Computed values

Calculations on C7H7Cl2CuN7 [P-1] (at 1.5 GPa) with mTASK yield a largest single-site spin moment (m_max) of 0.620 Bohr magnetons.
Calculations on Sr2RuAlO6 [Fm-3m] with BEEF-vdW (remark: not the ground state) yield a largest single-site spin moment (m_max) of 1.861 Bohr magnetons.
Calculations on stannite Ag2CoSnS4 with HSE06 yield a largest single-site spin moment (m_max) of 2.534 Bohr magnetons.
With SCAN, we obtain for BaAl2V2O8 [P-3] (on the lattice of BaAl2Zr2O8) a largest single-site spin moment (m_max) of 0.995 Bohr magnetons.
With AM05+U, we obtain for AmO2 [I41/amd] a largest single-site spin moment (m_max) of 5.405 Bohr magnetons.
Calculations on C14H22CuN4 [P-1] (at 1 GPa) with r2SCAN+D3(BJ)-ATM yield a largest single-site spin moment (m_max) of 0.614 Bohr magnetons.
Calculations on CaCr2S4 [P2/m] (spins up-up-down) with SOGGA11-X yield a largest single-site spin moment (m_max) of 3.083 Bohr magnetons and a relative energy (ferromagnetic start = 0) of -0.483 meV per Cr atom.
Calculations on C14H24N2NiO15P4 [C2/c] (at 4 GPa) with DD-r2SCANH yield a largest single-site spin moment (m_max) of 1.791 Bohr magnetons.